Simulation summary

r2SCAN run on interstitial H near the interfaces of HfO2 on an interfacial SiO2 layer on Si(110), 0.1 Å into the Si from interface 1, the upper (110) face of Si against SiO2, bonded to 1 O at charge +1, bonded to 1 Si at charge -1 (remark: one site in one model; shallow levels aren't counted; its depth differs with its charge) finished: thermodynamically stable charge state with the Fermi level at the Si valence band maximum = 1 e, defect charge state with the Fermi level at the Si conduction band edge = -1 e
HISS run on S on Si's site near the interface of SiO2 on Si(001) (model 3), 3.7 Å into the Si from interface 1 (remark: one site in one model; shallow levels aren't counted) finished: thermodynamically stable charge state with the Fermi level at the Si valence band maximum = 1 e, defect charge state with the Fermi level at the Si conduction band edge = 0.00 e